Computed values

gas-phase reaction Al(CH3)3 + SiH(OSiH3)3 → AlH(CH3)2 + Si(CH3)(OSiH3)3, second reactant: a molecular model of a hydride; surface modeled: silica by ωB97M-V//ωB97X-D3(BJ) → transmission coefficient κ (Eckart tunneling, highest TS, 100 °C) 1, transmission coefficient κ (Eckart tunneling, highest TS, 200 °C) 1, transmission coefficient κ (Eckart tunneling, highest TS, 300 °C) 1, transmission coefficient κ (Eckart tunneling, highest TS, 400 °C) 1